Simulation summary

| compound | symmetry | case | theory | calculated energy gap [eV] |
|---|---|---|---|---|
| MgCoIrSn | F-43m | -3% biaxial strain in the (110) plane | DFT-PBEsol | 0.00 |
| Li6PO5I | F-43m | ε_biax = +1% in the (001) plane | DFT (r2SCAN) | 6.09 |
| LuRhIn5 | P4/mmm | - | MS1 | 0.00 |
| CsCuSe | P63/mmc | keeping the TlCuSe lattice | hybrid DFT (HSE06) | 1.90 |
| Zn3BN3 | P4/mmm | - | OFR2 | 0.00 |
| Ag2ZnGa2S5 | Cm | -1.5% biaxial strain in the (001) plane | hybrid DFT (HSE06) | 1.74 |
| Mg3Zn3P4 | P-43m | - | DFT (r2SCAN) | 1.17 |
| Au3AgIn3Sb2 | C2221 | - | hybrid DFT (HSE06) | 0.00 |